low-density a-InGaZnO4 model with ρ = 4.75 g·cm⁻³, O atom (bonded to 2 In and 1 Ga; 3.57 Å from the defect) at an O vacancy (charge 0; the missing O was bonded to 1 In, 1 Ga and 1 Zn; nearest metals In at 1.7 Å, Ga at 1.7 Å, Zn at 2.4 Å, Ga at 3.0 Å and Zn at 3.7 Å); r²SCAN (remark: not checked against measurements; a learned potential made the glass; with the core hole its sign may differ); initial-state O 1s binding energy relative to the average for oxygen in the defect-free film -0.02 eV; O 1s BE shift (initial state only, same atom, defective minus pristine) -0.23 eV